Simulation summary

H2O2 adsorbed on α-quartz SiO2(0001) with 9.7 geminal silanols per nm², coverage 0.70 per nm², intact by ωB97M-V//r2SCAN+rVV10 (remark: the same calculation in r2SCAN+rVV10 missed its lab check) -> binding energy to the surface (negative if bound) -0.52 eV
SiMe3(NHSiMe3) adsorbed on Si(100)-(2×1), with one OH and one H on each dimer, and every OH on the same side of the row, coverage 0.85 per nm², intact by ωB97M-V//r2SCAN+rVV10 (remark: not checked against measurements) -> binding energy to the surface (negative if bound) -0.91 eV